Within DFT-LDA, Se (C2/m) (at 8 GPa) (remark: doubtful: the k-mesh, or the interpolation on it, may be too coarse) is found to have a ΔH relative to R-3m of -4.860 meV/atom. Within RPA@r2SCAN, hexagonal titanium diselenide (P63mc, No. 186) (pressurized to 4 GPa) is found to have a ΔH relative to R-3m of -66.54 meV/atom.